At the DFT (PBEsol) level, the (001) facet of rock salt scandium monobismuthide (14.9 Å slab) shows an electronic density of states near the Fermi level (within about 0.2 eV) of 0.196 states/eV per atom. According to DFT (PBEsol), the (11-20) facet of NaLaO₂ (sodium lanthanum oxide) (space group No. 166) (5.5 Å slab) has an electron affinity χ of 1.53 eV. At the DFT (PBEsol) level, PtAg3Cu4 (space group R3m) shows a lattice parameter a of 2.728 angstrom, a c-axis length of 51.88 angstrom, a density ρ of 11.51 g/cm^3, a mean nearest-neighbour distance of 2.587 angstrom and a separation of the closest pair of atoms of 2.478 angstrom. According to DFT (PBE), the (100) facet of Ni₃Fe (space group No. 139) (5.3 Å slab) has a mean nearest-neighbour distance of 2.461 angstrom, a film thickness measured between the outermost atomic centers of 3.512 angstrom and a separation of the closest pair of atoms of 2.454 angstrom. According to DFT (LDA), the (010) surface of TiMo (space group Cmmm) (7.0 Å film) has a workfunction of 4.96 eV. According to DFT (PBE), a (11-20) surface slab of WN (tungsten mononitride) (~7 Å thick, outermost W replaced by Cr) has a workfunction of 4.05 eV. At the MACE-MPA-0 (machine-learned potential) level, Li₂TaNbO₆ (space group No. 146) shows a formation energy from the elements of -2.76 eV per atom. At the MACE-MPA-0 (machine-learned potential) level, the (110) facet of AlB₂P₃ (space group No. 36) (5.2 Å slab) shows a surface energy per unit area of 0.81 J m⁻². According to DFT (LDA), the (11-20) facet of YScAlN₃ (space group No. 156) (4.7 Å slab) has an ionization potential of 3.70 eV. At the DFT (PBE) level, the (110) facet of orthorhombic chromium(III) vanadate (space group No. 63) (9.3 Å slab) shows a surface energy per unit area of 1.32 J m⁻². At the DFT (LDA) level, the point defect Snᵢ⁰ in Si₄Sn₃Ge (space group No. 215) (pure-element reservoirs, 32-atom supercell) (remark: doubtful: it includes the strain energy of another functional's geometry) shows a formation enthalpy of 2.92 eV. According to MACE-MPA-0 (machine-learned potential), the point defect P(C) in Si₂CGe (space group No. 186) (substitution level 1/8) has a substitutional energy of -0.45 eV. At the PBE+D3(BJ) level, the point defect Al(As)⁰ (next to 1 Al and 3 In) in InAlAs₂ (space group No. 46) (pure-element reservoirs, 32-atom supercell) (remark: doubtful: it includes the strain energy of another functional's geometry) shows a formation enthalpy of 2.67 eV. At the DFT (PBEsol) level, In₂Al₂Se₃S₃ (space group No. 5) shows a density ρ of 4.850 g/cm^3, a mean nearest-neighbour distance of 2.470 angstrom, a lattice parameter a of 11.18 angstrom, a b-axis length of 6.527 angstrom, a c-axis length of 6.838 angstrom and a conventional-cell β of 122.2 °. According to DFT (PBEsol), the point defect Sr(Y) in YAlO₃ (yttrium monoaluminate) (space group No. 74) (substitution level 1/8) has a lattice parameter a of 5.200 angstrom, a b-axis length of 7.433 angstrom, a c-axis length of 5.267 angstrom, an average distance from the dopant site to its 5 nearest neighbors of 2.465 angstrom and a ΔV/V (per-atom volumes) of 0.802 %. According to DFT (PBEsol), BSb (space group F-43m) has a birefringence (ne − no) of 0.000. At the DFT (r2SCAN) level, the (001) facet of ZrTiSi₄ (space group No. 13) (6.4 Å slab) shows a surface energy per unit area of 1.92 J m⁻². According to RPBE, the point defect Al(Sn) in SnSi₂C₃ (space group No. 156) (substitution level 1/4) (remark: doubtful: it includes the strain energy of another functional's geometry) has a substitutional energy of -1.88 eV. According to HSE06@PBE, a (110) surface slab of PbSnTe₂ (film thickness ~10 Å, {100}-oriented with respect to the parent cubic axes) has an electron affinity χ of 3.59 eV. At the SevenNet-l3i5+D3(BJ) (machine-learned potential) level, Sn₅ZnO₆ (space group No. 6) shows a mean atomic volume of 17.5 Å³/atom. At the LAK level, the point defect V(Si)⁰ (site 4 of 5) in CSi₅ (space group No. 187) (36 atoms/cell) shows an electronic density of states near the Fermi level (within about 0.4 eV) of 0.166 states/eV per atom. According to DFT (PBEsol), the (010) facet of Pd₅PtGe₃ (space group No. 38) (11.5 Å slab) has a surface energy per unit area of 1.53 J m⁻². At the DFT (PBEsol) level, the (001) facet of CoAl₅ (space group No. 10) (13.0 Å slab) shows a workfunction of 4.15 eV. At the MACE-MPA-0 (machine-learned potential) level, PtS (space group P42/mmc) shows an incompressibility of 120 GPa.